Simulation summary

Calculations on AlGa2P3Ge3S3 in P31m with PET-OMat-S+D3(BJ) (machine-learned potential) yield a bulk modulus K of 39 GPa. Calculations on LaBiGa2O6 in R3 with SevenNet-l3i5 (machine-learned potential) yield a bulk modulus K of 128 GPa.